C5H5BF3NO in P-1
functional: r2SCAN+rVV10 shifted to the HSE06 gap
Abbe number V_d: 12